DFT results

Compound; Space group; Case; Method; Result
(110)-oriented Al4 Ni3 surface; No. 12; 7.2 Å thick film; PBE; electron work function 4.22 eV
Ca2 F6 Sr1; -; slab cut parallel to the (110) plane, thickness ≈ 10 Å, indexed as {111} in the underlying cubic cell, Br substituted for the outermost F; PBE; electron affinity χ 3.26 eV
NbS; P-6m2; -; optB88-vdW; enthalpy of formation -1.08 eV atom⁻¹
As3 Bi1 Se1 Te5; No. 8; -; PBE+D3(BJ); mean interatomic distance between arsenic and its 6 nearest neighbouring atoms 2.924 Å